Computed values

Q: What does r²SCAN+D3(BJ)-ATM+SOC give for Cd3Mg2SeTe4 in I-4m2?
A: The calculated band-gap energy is 1.38 eV.

Task: estimate the DFT (PBEsol) result for zinc indium titanium oxide (ZnIn2TiO6) in R3 (ε_[0001] = -1.5%, uniaxial).
Answer: strain energy 1.199 meV/atom and uniaxial normal stress (compression negative) -2.242 GPa

Task: estimate the DFT (PBEsol) result for intermetallic HfMnCoRh in F-43m.
Answer: net magnetic moment μ 1.22 Bohr magnetons per atom

Q: What does HSE06 hybrid DFT give for ordered Ge0.75Si0.25C in Pm?
A: The lowest Γ-point phonon frequency excluding acoustic modes (imaginary reported as negative) is 114.6 1/cm.

Task: estimate the rev-vdW-DF2 result for intermetallic Ti2Sn in I4/mmm (under +3.6% shear between [001] and [100]).
Answer: lowest Γ-point phonon frequency excluding acoustic modes (imaginary reported as negative) 172.7 1/cm

Task: estimate the r2SCAN meta-GGA result for Ba2La2O2S3 in C2/m.
Answer: mean atomic volume 26.1 A^3/atom

Task: estimate the MACE-MPA-0 (machine-learned potential) result for calcium cobalt silicide (CaCo2Si2) in I4/mmm (+3% axial strain along [110] at fixed cross-section).
Answer: strain energy 8.113 meV/atom and uniaxial normal stress (compression negative) 5.479 GPa

Task: estimate the r2SCAN meta-GGA result for ordered PbSnSeTe0.5S0.5 in Cm.
Answer: lowest Γ-point phonon frequency excluding acoustic modes (imaginary reported as negative) 24.89 1/cm

Task: estimate the r2SCAN meta-GGA result for MgCN2 in R-3m (remark: without LO-TO splitting).
Answer: highest Γ-point phonon frequency 2141 1/cm

Q: What does HSE06 hybrid DFT give for Na2Se in P-3m1?
A: The calculated lowest direct band-gap energy E_dir is 2.196 eV.

Q: What does r²SCAN+rVV10 give for TiTeH2 in R-3m?
A: The DOS near E_F (about ±0.2 eV) is 0.179 states/eV per atom.

Task: estimate the r2SCAN meta-GGA result for SnGe2C in R3m (under 6 GPa pressure).
Answer: calculated band-gap energy 0.00 eV

Q: What does r²SCAN+rVV10 give for InSbS3 in Pmn21?
A: The mean atomic volume is 24.6 A^3/atom.

Q: What does HSE06 hybrid DFT give for intermetallic PtZn2 in I4/mmm (with the lattice vectors of PtAu2)?
A: The calculated band-gap energy is 0.00 eV.

Q: What does HSE06 hybrid DFT give for LiYC in F-43m?
A: The calculated lowest direct band-gap energy E_dir is 1.452 eV and the harmonic mean of the directional hole effective masses is 0.898 m_e.

Q: What does HSE06 hybrid DFT give for ZnIn2Te2Se2 in C2?
A: The formation energy per atom is -0.61 eV atom⁻¹.